DFT results

Task: estimate the r²SCAN result for Sc2ZrSn (P4/mmm) (remark: metallic, and in good metals electrons carry most of the heat).
Answer: bulk/shear modulus ratio 1.86, longitudinal speed of sound 4.94 km s⁻¹, speed of sound (transverse waves) 2.77 km s⁻¹, Debye sound velocity vD 3.08 km s⁻¹, Debye temperature TD 324 K and κL,min 0.73 W/m·K

Task: estimate the r2SCAN+rVV10 result for the strontium iridium antimonide Sr₆IrSb₂ (P6̄2m).
Answer: total magnetic moment per atom 0.00 Bohr magnetons per atom

Task: estimate the r²SCAN result for the Ca-Pt-Sn compound Ca₂Pt₂Sn₃ (C2/m).
Answer: interband imaginary permittivity ε″ at 0.5 eV 48, interband imaginary permittivity ε″ at 0.75 eV 45, interband imaginary permittivity ε″ at 1 eV 34, interband imaginary permittivity ε″ at 1.25 eV 26, interband imaginary permittivity ε″ at 1.5 eV 24 and interband imaginary permittivity ε″ at 2 eV 16

Task: estimate the r²SCAN result for Sc3S4 (C2/m).
Answer: reflection dip wavelength λ_dip 720 nm and dip reflectance 11 %

Task: estimate the r²SCAN result for the hafnium rhodium germanide HfRhGe (P6̄2m).
Answer: cell volume per atom 16.3 Å³/atom

Q: What does r2SCAN+rVV10 give for C₂₂H₂₆Cd₂N₈O₁₈ (P1̄)?
A: The cell volume per atom is 9.8 Å³/atom.

Task: estimate the r2SCAN+rVV10 result for MgZn4Te5 (P3m1).
Answer: energy offset between the first and second valence bands 0.00 eV

Task: estimate the r²SCAN result for Yb6Cl13 (C2/c).
Answer: mean Bader basin volume V_Bader of Yb 16.0 Å3 and mean Bader basin volume V_Bader of Cl 28.1 Å3

Task: estimate the r²SCAN result for K₄Na₂TeO₆ (P2₁/c).
Answer: enthalpy of formation -1.60 eV atom⁻¹

Q: What does r²SCAN give for the La-Zn-In compound La₅Zn₄In (P4/mmm)?
A: The elastic constant C11 is 68.7 GPa, the elastic constant C12 is 39.1 GPa, the elastic constant C13 is 40.1 GPa, the elastic constant C33 is 67.1 GPa, the elastic constant C44 is 34.5 GPa and the elastic constant C66 is 36.6 GPa.

Task: estimate the r²SCAN result for the magnesium rhodium platinum boride MgRh₂PtB (P4/mmm).
Answer: R at λ = 450 nm 62 %, R at λ = 550 nm 60 %, R at λ = 633 nm 60 % and R at λ = 650 nm 61 %

Q: What does r²SCAN give for the Ba-Zn-Ga compound Ba₃Zn₃Ga₂ (Cmcm)?
A: The Bader partial charge averaged over Ba sites is 1.11 e, the Bader partial charge averaged over Zn sites is -0.61 e and the Bader partial charge averaged over Ga sites is -0.75 e.

Task: estimate the r²SCAN result for the strontium rhodium arsenide Sr₃Rh₄As₄ (Pmmm).
Answer: Bader partial charge averaged over Sr sites 1.41 e, Bader partial charge averaged over Rh sites -0.51 e and Bader partial charge averaged over As sites -0.54 e

Q: What does r²SCAN give for MgCuAl3 (Pnma)?
A: The occupation n_3d per Cu atom is 9.7, the normalized first moment of the occupied Cu 3d projected density of states about EF is -4.39 eV, the occupation n_3p per Al atom is 2.5 and the normalized first moment of the occupied Al 3p projected density of states about EF is -3.76 eV.

Task: estimate the r²SCAN result for the Ca-Cu-Ga compound Ca₃Cu₄Ga₄ (I4̄3m).
Answer: N(EF) 0.48 per eV per atom

Q: What does r2SCAN+rVV10 shifted to the HSE06 gap give for (H3O)Br·2H2O (P1)?
A: The direct optical absorption onset E_onset at 1 μm⁻¹ is 5.44 eV, the calculated blueshift of the absorption onset from the bandgap is 0.10 eV, the direct optical absorption onset E_onset at 10 μm⁻¹ is 6.49 eV, the absorption coefficient at 589 nm from direct transitions is 0.00 per μm and the photovoltaic efficiency limit of a 0.5 μm film from direct optical transitions is 0.0 %.